crystal  case  functional  remark  standard deviation over atoms of the initial-state In 3d shift [eV]
amorphous Al2O3/amorphous InGaZnO4 heterostructure  mean line of the regular In atoms inside the amorphous InGaZnO4 in a stack  PBEsol on HSE06 geometries  one small model of the interface  0.17